First-principles data

InGaZnO₄ (amorphous), Ga atom (bonded to 4 O at 1.83 to 1.92 Å), defect-free, quenched sample 2 by r2SCAN with semicore states (remark: such values missed their lab check; a learned potential made the glass) -> ⁷¹Ga quadrupolar coupling constant C_Q 31.2 MHz